Mg2AgAlTe4 [I-42m] was studied in revM06, where its theoretical largest energy gap near the Fermi level equals 4.316 eV and its theoretical electronic gap between occupied and empty levels equals 4.316 eV.